First-principles data

1. zinc-blende GaAs (F-43m, #216), Si–O defect pair (Si_As–O_As), charge -1, spin 1/2, about C1 symmetry, nucleus: Ga with 4 As at 2.44 to 2.46 Å, 4.03 Å from the atom with the most spin: PBEsol on HSE06 geometries (remark: this charge is never the stable one; the isotropic part lacks core polarization) isotropic hyperfine parameter a(⁶⁹Ga) 134 MHz, b(⁶⁹Ga) (axial hf term, A∥ = a + 2b) 4.57 MHz
2. wurtzite GaN, substitutional Au impurity at the Ga site, charge 0, spin 1, about Cs symmetry, nucleus: Ga with 4 N at 1.93 to 1.95 Å, 3.34 Å from the atom with the most spin: r²SCAN on HSE06 geometries (remark: the ground state is unsure; the isotropic part lacks core polarization; in a test radical the isotropic part was over 25% off the all-electron value) isotropic hyperfine parameter a(⁶⁹Ga) -23.0 MHz, b(⁶⁹Ga) (axial hf term, A∥ = a + 2b) 0.84 MHz
3. β-Ga2O3 (C2/m, #12), vacancy–Li defect pair (V_O–Li_Ga), charge +2, spin 1, on the Ga site with 4 O at a mean 1.84 Å and the O site with 3 Ga at a mean 1.91 Å, about Cs symmetry, nucleus: Ga with 4 O at 1.82 to 1.86 Å, 3.3 Å from the atom with the most spin: DD-PBE0 on HSE06 geometries (remark: the isotropic part lacks core polarization) isotropic hyperfine parameter a(⁶⁹Ga) -19.6 MHz, b(⁶⁹Ga) (axial hf term, A∥ = a + 2b) 0.41 MHz